Calculated properties

compound, space group, system, theory, remark, result, experimental value
ZrNbCN, P3m1, -, r2SCAN+rVV10, -, mean density of states in a window of roughly ±0.4 eV centred on EF 0.263 states/eV per atom, -
BaCaAs2, P-62m, -, DFT-PBEsol, -, volume per atom 30.4 Å³ per atom, -
GaNbO4 (gallium orthoniobate), P2/c, "Mo-on-Nb substitution, 1/8 substitution", DFT-HSE06, -, lattice parameter a 4.595 Å; lattice parameter b 5.557 Å; c-axis length 4.953 Å; average distance from the dopant site to its 6 nearest neighbors 1.968 Å; change in cell volume per atom -0.126 %, -
CaCoS2, Pmmn, -, PBEsol+DMFT, -, largest paramagnetic-state d-shell local moment at long times 0.469 μB; maximum short-time (τ = 0) d-shell moment 1.501 μB; quasiparticle mass renormalization 1.805, -
Sc5ZrRh6, C2/m, -, HISS, -, mean density of states in a window of roughly ±0.4 eV centred on EF 0.345 states/eV per atom, -
Mg2Rh, I4/mmm, "neutral Rh-site vacancy, Mg-rich environment, 27 atoms per supercell", DFT-r2SCAN, -, energy of formation 0.49 eV, -
FrRbO4, C2/m, "Cl-on-O substitution (site 1 of 2), 1/16 substitution", DFT-HSE06, -, mean density of states in a window of roughly ±0.4 eV centred on EF 0.627 states/eV per atom, -
Zn2SnSiN4, I-4, -, DFT-PBEsol, -, calculated widest band gap in the vicinity of the Fermi level 1.429 eV; calculated gap between the highest occupied and lowest unoccupied levels 1.429 eV, -
Cu2SiSeTe2, Cmc2_1, -, DFT-r2SCAN, -, volume per atom 24.2 Å³ per atom, -
MgLa2Y, C2/m, "(100)-oriented surface, t_film = 7.8 Å", DFT-r2SCAN, -, E_surf 0.83 J/m^2, -
W2Mo3S2Se8, Cm, "sheet, 1 layer", r2SCAN+D3(BJ)-ATM, -, directional harmonic mean hole mass ⟨1/mh*⟩⁻¹ 0.520 m_e, -
Al2GeO5, Cmcm, "(001)-oriented surface, t_film = 4.7 Å", vdW-DF3-opt2, -, IP 5.87 eV, -
Mg2Pd5Al, Pbam, "(100) surface, 10.8 Å film", r2SCAN+SOC, doubtful: it includes the strain energy of another functional's geometry, E_surf 1.63 J/m^2, -
TaNO, C2/m, "(001) surface, 6.4 Å film", DFT-r2SCAN, -, nearest-neighbor distance averaged over all atoms 1.930 Å; film thickness measured between the outermost atomic centers 4.722 Å; closest atom–atom distance 1.870 Å, -
TiNb2, I4/mmm, "(101) surface, 12.4 Å film", DFT-HSE06, doubtful: it includes the strain energy of another functional's geometry, E_surf 1.98 J/m^2, -
TaMn4Al3, P4/mmm, -, DFT-PBEsol, -, ΔHf -0.22 eV atom⁻¹, -
LaAuPb, Cmc2_1, "Sr-on-La substitution, 1/8 substitution", DFT-PBEsol, -, ΔE_sub 0.43 eV, -
Ni2SnSb, Pbcm, "(010) surface, 10.2 Å film", DFT-PBEsol, -, work function Φ 4.50 eV, -
SrRuO3, C2221, "K substituting for Sr (10-fold site), 1 in 8", DFT-HSE06, doubtful: the cell isn't fully relaxed, ΔE_sub 3.65 eV, -
MgCdI4, P2/m, -, DFT-r2SCAN, -, directional harmonic mean hole mass ⟨1/mh*⟩⁻¹ 1.031 m_e, -
HfP2O6F2, P-3m1, -, HSE12s, -, electron effective mass 0.94 m_e, -
TaV2Ga, P4/mmm, "Sn-on-Ga substitution, 12.5% Sn-doped", DFT-PBEsol, -, mean density of states in a window of roughly ±0.4 eV centred on EF 0.853 states/eV per atom, -
Sr2Pd4PSb3, P-4m2, "As-on-P substitution, 1/4 substitution", PET-OMat-S (machine-learned potential), -, ΔE_sub -0.26 eV, -
Sr3HfRu2O9, P-3m1, -, SCAN+rVV10, doubtful: it includes the strain energy of another functional's geometry, ΔHf -2.71 eV atom⁻¹, -
YBr3 (yttrium(III) bromide), R-3, "isolated sheet, 4 monolayers", HSE06+D3(BJ), -, electron effective mass 1.12 m_e, -
Sr2Pd, Pnma, -, DFT (LDA), doubtful: it includes the strain energy of another functional's geometry, ΔHf -0.45 eV atom⁻¹, -
fcc elemental silver, -, "(311)-oriented surface, t_film = 9.8 Å", DFT-PBEsol, -, work function Φ 4.29 eV, Ag (Fm-3m): work function 4.3 eV (bulk)
Sc5Ru4Au, P4/mmm, "(101)-oriented surface, t_film = 9.4 Å", WC, -, calculated electronic band gap 0.00 eV, -
CdSiN2, I-42d, "(110)-oriented surface, t_film = 16.9 Å", DFT-HSE06, -, E_surf 1.90 J/m^2, -
Fe4Ir7Ni, P-3m1, "Zn-on-Fe substitution (site 2 of 2), 25% Zn-doped", DFT-PBEsol, -, lattice parameter a 2.674 Å; c-axis length 25.34 Å; average distance from the dopant site to its 12 nearest neighbors 2.670 Å; change in cell volume per atom 1.268 %, -
Zr3SnO8, P-43m, "Ga-on-Sn substitution, 1/4 substitution", DFT-r2SCAN, -, total spin magnetic moment of the cell 1 μB; largest atomic spin magnetic moment 0.087 μB, -
Zr2Pd4ZnAl, P-3m1, "(10-10)-oriented surface, t_film = 7.4 Å", DFT (LDA), -, work function Φ 4.22 eV, -